DFT results

* LaRh (Cmcm): r2SCAN (remark: metallic, and in good metals electrons carry most of the heat) electronic thermal conductivity by Wiedemann Franz at 300 K 25 W/(m K), bulk over shear modulus 4.11, longitudinal sound speed 3.52 km/s, transverse sound speed 1.51 km/s, mean sound speed 1.71 km/s, Debye temperature 177 K, minimum lattice thermal conductivity 0.44 W/(m K)
* RbOsCl2F6 (Pmmn): r²SCAN+rVV10 electron mass within layers 3.6 m_e, electron density of states mass 6.3 m_e, effective density of conduction states at 300 K 3.9e+20 per cm³, distance to the next conduction band of its spin 0.05 eV, hole mass 24 m_e, hole mass within layers 19 m_e
* Y8MgAg2 (C2/m): r2SCAN mean Bader basin volume (Y) 23.9 Å³, mean Bader basin volume (Mg) 43.5 Å³, mean Bader basin volume (Ag) 42.2 Å³
* Ba3CaTe2O9 (P-3m1): r2SCAN interband ε2 (3 eV) 0.35, interband ε2 (5 eV) 1.9
* HoAu2 (I4/mmm): r2SCAN elastic constant (C11) 145 GPa, elastic constant (C12) 94.7 GPa, elastic constant (C13) 83.8 GPa, elastic constant (C33) 222 GPa, elastic constant (C44) 36.0 GPa, elastic constant (C66) 76.1 GPa
* ordered Ba0.8Sr0.2SnO3 (P4/mmm): r²SCAN shifted to the HSE06 gap onset of direct absorption at 1 per μm 3.16 eV, theoretical onset above band gap 0.60 eV, onset of direct absorption at 10 per μm 5.47 eV, direct absorption at 589 nm 0.00 per μm, efficiency of an ideal solar cell 0.5 μm thick by direct absorption 2.3 %
* TaMn2Pd8 (C2/m): r2SCAN nearest neighbours (Mn–Pd) 2.68 Å, nearest neighbours (Ta–Pd) 2.72 Å, nearest neighbours (Pd–Pd) 2.74 Å
* Sc3WRu4 (R-3m): r2SCAN mean Bader charge (Sc) 1.51 e, mean Bader charge (W) 0.59 e, mean Bader charge (Ru) -1.28 e